At the DFT (PBEsol) level, a neutral Al monovacancy (VAl) (next to 4 N) in Ga$_{4}$Al$_{4}$N$_{5}$As$_{3}$ [Cm] (32-atom cell) shows a displacement d$_{max}$ of the most displaced host atom of 2.426 Å.

At the DFT (PBEsol) level, Sc$_{2}$Se [Pnma] shows an enthalpy of formation of -1.1 eV/atom.

According to r2SCAN+D3(BJ), the (10-10) surface of SrZnO2 [P3121] (6.5 Å film) has an ionization potential of 4.4 eV.

At the DFT (r2SCAN) level, neutral Ti on the Ni site (TiNi) in Zr$_{2}$TiNi$_{4}$Sb$_{4}$ [I$\bar{4}$2m] (33-atom cell, from the pure elements) shows an E$_{form}$ of 0.6 eV.

At the DFT (LDA) level, the (11$\bar{2}$0) surface plane of WTi$_{2}$SiC$_{4}$ [P3m1] (4.8 Å film) shows an electron affinity of 3.9 eV.

At the DFT (r2SCAN) level, a neutral Hf monovacancy (VHf) in HfNiAl [P$\bar{6}$2m] (27-atom cell) shows a density of electronic states g(E) within roughly 0.4 eV on either side of the Fermi level of 0.509 states/eV per atom.

At the SevenNet-0 (machine-learned potential) level, SrPbCa$_{2}$Zn$_{2}$S$_{6}$ [Amm2] shows an enthalpy of formation of -1.4 eV/atom.

According to r2SCAN+D3(BJ), AgSb$_{2}$Te$_{4}$ [R$\bar{3}$m] has a density of electronic states g(E) within roughly 0.2 eV on either side of the Fermi level of 0.413 states/eV per atom.

At the HISS level, Mg$_{2}$Zn$_{3}$SSe$_{4}$ [Imm2] shows an effective mass of electrons of 0.18 m_0.

According to BLYP, the (100) surface plane of Ba$_{2}$SeTe [Pmmn] (11.9 Å film) has an ionization potential of 3.6 eV.

At the DFT (r2SCAN) level, a (001)-cut slab of RhPt$_{3}$In (about 8 Å thick ({110} on the underlying tetragonal axes)) shows a density of electronic states g(E) within roughly 0.2 eV on either side of the Fermi level of 1.031 states/eV per atom.

According to hybrid DFT (HSE06), the (110) surface of Ag4Cu [Pmmm] (9.1 Å film) (remark: doubtful: it includes the strain energy of another functional's geometry) has an E$_{surf}$ of 0.8 J m⁻².